{"compound": "ScB2 on AlN(000-1)", "method": "r2SCAN with HSE06 band edges", "remark": "this method failed its lab check", "electron Schottky barrier [eV]": 0.67, "hole Schottky barrier [eV]": 4.94}
{"compound": "amorphous Si0.9Ba0.1O1.38N0.35/GaN interface", "method": "r2SCAN with hybrid band edges", "remark": "a learned potential made the glass; this method failed a lab check: barrier for electrons", "conduction-band offset (Si0.9Ba0.1O1.38N0.35 minus GaN) [eV]": 3.612}
{"compound": "P-3m1 TiTe2(0001) on I4/mcm Ba3SiO5(112)", "method": "r2SCAN+rVV10 with HSE06 band edges", "remark": "this method failed a lab check: a barrier's change between two metals on one substrate", "electron Schottky barrier [eV]": 4.40, "hole Schottky barrier [eV]": 0.54}
{"compound": "P4/mmm TiAlN2(001) [rock salt (100)] on Pnma SrTa2O6(100)", "method": "r2SCAN+rVV10 with HSE06 band edges", "remark": "this method failed a lab check: a barrier's change between two metals on one substrate", "electron Schottky barrier [eV]": 0.04, "hole Schottky barrier [eV]": 4.76}
{"compound": "Ni(001) on BaO-ended BaZrO3(001) (cubic perovskite structure)", "method": "r2SCAN+rVV10 with HSE06 band edges", "electron Schottky barrier [eV]": 1.75}
{"compound": "Al substituting for Si at the PtSi(001)/Si(001) interface", "system": "0.84×10¹⁴ per cm²", "method": "r²SCAN", "remark": "the Fermi level reaches a band edge; an idealized interface; this method failed its lab check", "electron injection barrier at the contact [eV]": 0.66, "p-type Schottky barrier height [eV]": 0.12}
{"compound": "Ta2Co contact to 6H-SiC(000-1)", "method": "r2SCAN with HSE06 band edges", "remark": "this method failed its lab check", "electron Schottky barrier [eV]": 1.50, "hole Schottky barrier [eV]": 1.40}
{"compound": "Sc3Si5 on InGaP2(110)", "method": "r2SCAN with HSE06 band edges", "remark": "this method failed a lab check: a barrier's change between two contacts on one III–V crystal; this method failed a lab check: a barrier's change between two nitrides or other such compounds on Si or Ge", "electron Schottky barrier [eV]": 0.76, "hole Schottky barrier [eV]": 0.97}